Computed values

Formula & Symmetry & Method & net magnetization [μB/atom] \\
\hline
Li$_2$NiHfO$_4$ & P2/c & r2SCAN+U & 0.00 \\
Ba8AgP5 & P1 & r2SCAN+rVV10 & 0.00 \\